Computed values

Co (space group Fm-3m, cubic), free-standing wire, 1.27 nm across and running along [110],, 30 atoms in one repeat length by DFT-PBEsol -> density of states at the Fermi level 0.848 states/(eV atom)